Calculated properties

compound & space group & functional & result \\
\hline
tetragonal Y$_{3}$Si$_{6}$N$_{11}$ & P4bm & r²SCAN & average QTAIM charge of Y 2.12 e; average QTAIM charge of Si 3.19 e; average QTAIM charge of N -2.32 e \\
tetragonal intermetallic Sc$_{2}$FePt & P4/mmm & r²SCAN & average QTAIM charge of Sc 1.51 e; average QTAIM charge of Fe -1.26 e; average QTAIM charge of Pt -1.76 e \\
C26H26N2O3S & P1 & r²SCAN+rVV10 & average QTAIM charge of C 0.06 e; average QTAIM charge of H 0.08 e; average QTAIM charge of O -1.42 e; average QTAIM charge of N -1.31 e; average QTAIM charge of S 3.43 e \\
CeCo4B4-type HoRh$_{4}$B$_{4}$ & - & r²SCAN & average QTAIM charge of Ho 1.78 e; average QTAIM charge of Rh -0.34 e; average QTAIM charge of B -0.11 e \\
PtAl3 & P21/m & r²SCAN & average QTAIM charge of Pt -4.45 e; average QTAIM charge of Al 1.48 e \\
tetragonal AgCuCdSnSe$_{4}$ & I$\bar{4}$ & r²SCAN+rVV10 & average QTAIM charge of Ag 0.30 e; average QTAIM charge of Cu 0.44 e; average QTAIM charge of Cd 0.79 e; average QTAIM charge of Sn 1.24 e; average QTAIM charge of Se -0.69 e \\
CsRbTl2Cl8 & I-4 & r²SCAN+rVV10 & average QTAIM charge of Cs 0.88 e; average QTAIM charge of Rb 0.88 e; average QTAIM charge of Tl 1.37 e; average QTAIM charge of Cl -0.56 e \\
triclinic YPSe$_{4}$ & P$\bar{1}$ & r²SCAN+rVV10 & average QTAIM charge of Y 1.96 e; average QTAIM charge of P 0.51 e; average QTAIM charge of Se -0.62 e \\
Ni3PdN & Pm-3m & r²SCAN & average QTAIM charge of Ni 0.53 e; average QTAIM charge of Pd -0.38 e; average QTAIM charge of N -1.22 e \\
triclinic cesium mercury indium chloride (Cs$_{2}$HgIn$_{2}$Cl$_{6}$) & P$\bar{1}$ & r²SCAN+rVV10 & average QTAIM charge of Cs 0.88 e; average QTAIM charge of Hg 0.02 e; average QTAIM charge of In 1.15 e; average QTAIM charge of Cl -0.68 e \\
tetragonal tantalum manganese silicide (Ta$_{4}$MnSi$_{3}$) & I4/mcm & r²SCAN & average QTAIM charge of Ta 0.81 e; average QTAIM charge of Mn 0.33 e; average QTAIM charge of Si -1.19 e \\
orthorhombic intermetallic Sr$_{3}$Mg$_{9}$Ag$_{2}$ & Immm & r²SCAN & average QTAIM charge of Sr 1.27 e; average QTAIM charge of Mg 0.28 e; average QTAIM charge of Ag -3.17 e \\
orthorhombic gadolinium protactinium telluride (GdPaTe$_{4}$) & Imm2 & r²SCAN+rVV10 & average QTAIM charge of Gd 1.66 e; average QTAIM charge of Pa 1.78 e; average QTAIM charge of Te -0.86 e \\
orthorhombic barium platinum gold oxide (Ba$_{5}$PtAu$_{2}$O) & Cmc2$_{1}$ & r²SCAN & average QTAIM charge of Ba 1.20 e; average QTAIM charge of Pt -1.67 e; average QTAIM charge of Au -1.45 e; average QTAIM charge of O -1.45 e \\
La4YMg2 & R-3m & r²SCAN & average QTAIM charge of La 0.23 e; average QTAIM charge of Y 0.86 e; average QTAIM charge of Mg -0.89 e \\
monoclinic intermetallic CaLa$_{8}$Co$_{2}$ & C2/m & r²SCAN & average QTAIM charge of Ca 0.94 e; average QTAIM charge of La 0.31 e; average QTAIM charge of Co -1.73 e \\